{"formula": "Fe1 Ir6 Pt1", "sg": "P4/mmm, No. 123", "case": "Ru at the Ir position (Ru_Ir) (next to 2 Fe, 8 Ir and 2 Pt), 1 out of 24", "xc": "PBEsol", "remark": "doubtful", "density of states within about 0.4 eV of the Fermi level [states/eV per atom]": 1.092, "spin polarisation near the Fermi level [%]": 0.14, "net spin moment of the cell [μB]": 0.147, "largest spin moment on one atom [μB]": 2.089}
{"formula": "Y3Zn4Ga4", "sg": "C2/m", "case": "neutral Zn vacancy, 33-atom cell", "xc": "r²SCAN", "density of states within about 0.4 eV of the Fermi level [states/eV per atom]": 0.331}